Computed values

Compound  Case  Functional  Remark  Result
non-crystalline Si₃N₄ functionalized with NH₂ at 4.3 groups/nm² and NH at 4.3 groups/nm²  surface Si atom (bonded to 4 N; 3.5 Å below the adsorbate-free surface's top heavy atom) beside reacted HfBr4 (split into Br3Hf (on N) and Br (on Si)), coverage 0.86 per nm²  r²SCAN+rVV10  one small patch, and a learned potential made the glass; the surface is metastable, as it has a lower form; other products may be lower  smallest bonded Si–N distance 1.72 Å; length of the longest silicon–nitrogen bond 1.77 Å
Si0.5Ge0.5(100)-(2×1), with one F on each dimer atom  etch step (*GeF)(*Si)2SiF + HF(g) → (*GeF)(*Si)SiF2 + *SiH (HF breaking the Si-Si back bond), at the Si that starts bonded to F at 1.60, Si at 2.35, Si at 2.36 and Ge at 2.47 Å, whose 2.36 Å bond breaks, 1.22 nm² cell  RPBE//r²SCAN+rVV10  not checked against measurements; one random arrangement of the alloy  reactant adsorption energy (negative if bound) -0.13 eV; ΔE_rxn from isolated reactants to product -0.39 eV
amorphous SiO₂ with 4.1 OH per nm², carrying the product of O-H* + MoOF₄ → O-MoOF₃* + HF  H2 adsorbed, 1.45 nm² cell  transition-state theory on optB88-vdW//r²SCAN+rVV10  not checked against measurements; one patch of a glass that a learned potential made; the slab has a lower form  Arrhenius activation energy of molecular desorption at 250 °C 0.06 eV; lg(k_des/s⁻¹), molecular desorption, T = 150 °C 11.5; lg(k_des/s⁻¹), molecular desorption, T = 250 °C 11.6; lg(k_des/s⁻¹), molecular desorption, T = 350 °C 11.7; lg(k_des/s⁻¹), molecular desorption, T = 450 °C 11.8
Rh(CH₃CH(CH₂)CH₃)F₃* → RhF₃* + CH₃CH(CH₂)CH₃* on the Al/Rh-terminated RhAl(110) surface  -  harmonic transition-state theory on RPBE//rev-vdW-DF2  an earlier saddle may be higher  log10 of the rate constant of the forward reaction in s⁻¹ at 200 °C 1.6; log10 of the rate constant of the forward reaction in s⁻¹ at 300 °C 3.6; log10 of the rate constant of the forward reaction in s⁻¹ at 400 °C 5.1; log10 kb (s⁻¹ per site, unit coverages) at 300 °C 11.2
bond cleavage in N₂H₄* to yield NH₂NH* and H* on Ru(0001) with an acetylacetonate adlayer of 2.5 ligands nm⁻²  1.59 nm² cell, acac: acetylacetonate  optB88-vdW//rev-vdW-DF2  the same calculation in rev-vdW-DF2 missed its lab check on clean surfaces' barriers; the barrier may be too high, as the path starts above the reactants' lowest state; the clean surface's cell may differ in width  ΔΔE_TS (covered − clean, each vs. gas phase) -0.25 eV
SiH3(NMe2) adsorbed on bare RuAl(110)  coverage 1.00 per nm², intact  vdW-DF2  the same calculation in r2SCAN+rVV10 missed its lab check; at best metastable, as a reacted form is lower in r2SCAN+rVV10  energy of adsorption, negative when adsorption is favorable -0.62 eV
amorphous In-Ga-Zn-O (In:Ga:Zn = 5:1:6)  O atom (bonded to 1 In and 3 Zn; 3.96 Å from the defect) at interstitial H (charge +1; as a hydroxyl; nearest metals Zn at 2.3 Å, Zn at 2.5 Å, In at 2.5 Å, In at 2.7 Å and In at 2.9 Å)  r2SCAN meta-GGA  such values missed their lab check; a learned potential made the glass  C_Q(¹⁷O) -1.52 MHz; quadrupolar asymmetry 0.31
oxidation by aqueous H₂O₂ of the Si–Si bond in silicon modeled as a SiH₂(OH)–SiH₂OH cluster  3 further explicit waters, etchant at 1 mol/L, an alternative to the lowest path found, multistep oxidation  PBE0-D3(BJ)/SMD//B3LYP-D4  this method missed its lab check  overall free-energy barrier ΔG‡ (25 °C, largest climb from the reactants or any earlier minimum) 77.5 kJ mol⁻¹
cubic indium oxide  interstitial aluminum (Alᵢ) diffusion, path: the lowest for long-range travel, charge +3  r2SCAN meta-GGA  not checked against measurements  migration energy 1.62 eV; migration volume ΔVm = ∂Em/∂P -3.5 Å^3; dE_m/dε for in-plane biaxial strain, (001) plane (ε > 0 in tension, min. over orientations) -18 meV/%; biaxial strain sensitivity of the activation energy for migration, (001) plane, tension positive, signed maximum over orientations 64 meV/%; lowest (signed) strain coefficient of the migration energy among orientations, under uniaxial tension along [110] -45 meV/%; maximum strain derivative of the migration barrier over orientations, uniaxial stress along [110] (tensile strain positive) 89 meV/%
(benzene)(1,3-cyclohexadiene)ruthenium adsorbed on hydroxylated anatase TiO2(001), with 4.7 terminal OH per nm²  coverage 0.78 per nm², intact  r²SCAN+rVV10  the real surface's reconstruction is left out  minimum nonbonded Ru(ads)···H(surf) distance 2.52 Å; largest adsorption-induced change in Ru-C bond length 0.060 Å; largest C-C bond length change upon adsorption 0.013 Å
tetragonal (P42/nmc) ZrO2 with Y on 12.5% of the cation sites and Nb on 12.5% of the cation sites  stress-free, one quasi-random Zr24Y4Nb4O64 cell  HSE06 hybrid DFT  not checked against measurements  average high-frequency dielectric constant ε∞ 4.70
amorphous In-Zn oxide (In:Zn = 1:1)  In atom (bonded to 5 O; to 4 O without the defect; 3.06 Å from the defect) at an O vacancy holding two H (charge +2; as one H on metal and a hydroxyl; the missing O was bonded to 4 In; nearest metals In at 1.9 Å, In at 2.2 Å, In at 2.3 Å, In at 2.3 Å and Zn at 3.5 Å)  r2SCAN meta-GGA  not checked against measurements; a learned potential made the glass; without the cell's charged background, about 0.2 eV higher per unit of positive charge; with the core hole its sign may differ  ΔEB(In 1s, initial state) with respect to the pristine-film In average -0.03 eV; In 1s binding energy shift in the initial-state approximation, relative to the same atom without the defect -0.09 eV
N_O defect in a-In-Ga-O (In/Ga = 3/1)  at an O site originally bonded to Ga at 1.97 Å, In at 2.12 Å, In at 2.19 Å, In at 2.32 Å, Fermi level at the conduction band minimum, against ½N2 and ½O2  r2SCAN meta-GGA  a learned potential made the glass; not checked against measurements, and a related check on crystals missed; a single hole may be bound too weakly; one site in one model  defect formation energy, q = 0 4.87 eV
C_Se in free-standing monolayer 2H-WSe₂ under 4% biaxial tensile strain  -  dielectric-dependent range-separated hybrid r²SCAN  such values missed their lab check  acceptor ionization energy (0/−) 1.57 eV; (0/−) acceptor level below the conduction band 0.39 eV; ε(0/-1) − E_vac -4.28 eV
Rh(211) surface reaction step RhCl(PF₃)₂(s) + Al(CH₃)₂(s) → Al(CH₃)₂Cl(s) + Rh(PF₃)₂(s), with (s) denoting an adsorbed surface species  -  harmonic transition-state theory on RPBE//rev-vdW-DF2  the barrier may be far too high, as the path may not begin at the reactant's lowest pose; only an estimate, as no saddle converged  log10 kb (s⁻¹ per site, unit coverages) at 300 °C 0.5
Mo(110), with half a layer of O in threefold hollows (2×1)  Cl atom (bonded to Mo; Cl-Mo 2.26 Å) of intact adsorbed MoCl5, coverage 0.89 per nm²  PBEsol ΔSCF on r²SCAN+rVV10 geometries  its lab check passed, but had no case like this; partly dissociated, with a bond stretched by over 18%; at best metastable, as a reacted form is lower; a charge-transfer final state, so the main line may lie higher  Cl 2p3/2 binding energy (referenced to the Fermi level, calibrated to one measured line) 198.01 eV
Si₃H₈* → SiH₃SiHSiH₃* + H* on the Si-terminated Mo₃Si(110) surface  -  harmonic transition-state theory on rev-vdW-DF2  this method missed its lab check on barriers; an adsorbate has partly split; it probably has a faster way to split  log10 kb (s⁻¹ per site, unit coverages) at 300 °C 7.9
OSG (SiCOH) with one methyl group per Si atom (modeled as Si₂₂C₂₂O₃₃H₆₆)  reaction Si-CH3 + NH3 → Si-NH2 + CH4 of one molecule with one Si-CH3 bond, at one 1.84 Å bond picked as typical, with the attacked Si bonded to 3 O and 1 C, and the leaving C to 3 H and 1 Si at angles of 109°, 111° and 113° to the bond  r²SCAN+rVV10  this method missed its lab check on reaction energies; the glass is a bond-switching model  ΔrG at 25 °C and gas partial pressures of 1 bar each, with the by-product released as a gas -0.68 eV; ΔrG at 400 °C and gas partial pressures of 1 bar each, with the by-product released as a gas -0.64 eV; ΔrG at 900 °C and gas partial pressures of 1 bar each, with the by-product released as a gas -0.59 eV
disordered RuO2 layer on Ru(0001), with 3.8 OH per nm² (a model of ruthenium's native oxide)  reaction BuPO3H2 → O2P(OH)Bu* + H* (by O-H scission; BuPO3H2 = butylphosphonic acid), 1.57 nm² cell  rev-vdW-DF2//r²SCAN+rVV10  r2SCAN+rVV10 missed its lab check on barriers; a lower path may exist; a lower, reacted state exists; a structure isn't fully relaxed; its electronic state is in doubt; one patch of a glass that a learned potential made  Ea from the adsorbed state 0.23 eV
an isolated pair of neutral Sr and Ru atoms  lowest electronic state found, head-on collision, by centre-of-mass energy  scalar-relativistic r²SCAN  not checked against measurements  minimum interatomic separation R_min in a collision at 1 eV 1.827 Å; minimum interatomic separation R_min in a collision at 3 eV 1.728 Å; minimum interatomic separation R_min in a collision at 10 eV 1.562 Å; minimum interatomic separation R_min in a collision at 30 eV 1.369 Å; minimum interatomic separation R_min in a collision at 100 eV 1.127 Å; minimum interatomic separation R_min in a collision at 300 eV 0.905 Å
perovskite-type SrTiO₃ in which gallium replaces 1 of the titanium atoms and fluorine replaces 1 of the oxygen atoms in 4 formula units  lowest arrangement found, stress-free, space group Pm, pseudocubic axes a ≤ b ≤ c  DFT (PBEsol)  not checked against measurements; the cell is polar, so this may be a frozen ferroelectric's response; omits the quantum motion that keeps real SrTiO3 non-polar; includes local shifts around the defects  polarization P from ionic displacements and formal charges 10.7 μC/cm²
gaseous AlCl3(SMe2)  name: trichloro(dimethyl sulfide)aluminium  ωB97M-V without VV10//ωB97X-D3(BJ)  not checked against measurements  mean electronic polarisability at zero frequency 16.4 Å^3
gaseous 1,3-C4F6  name: hexafluoro-1,3-butadiene  binary-encounter-Bethe (BEB) theory on Hartree-Fock orbitals with an ωB97M-V threshold  not checked against measurements; its ionization threshold is unsure  total cross section for ionization by electron impact at 10 eV 0.00926 Å²; total cross section for ionization by electron impact at 12 eV 0.212 Å²; total cross section for ionization by electron impact at 15 eV 0.671 Å²; total cross section for ionization by electron impact at 20 eV 1.47 Å²; total cross section for ionization by electron impact at 30 eV 4.49 Å²; total cross section for ionization by electron impact at 50 eV 8.43 Å²
the reaction SiCH2CHCH2* → CH2CHCH2* + Si* on Ni/Si-terminated NiSi(111)  -  rev-vdW-DF2  not checked against measurements; a pose that displaces a surface atom is lower  reaction energy relative to isolated adsorbed species, without coadsorbate interactions -0.86 eV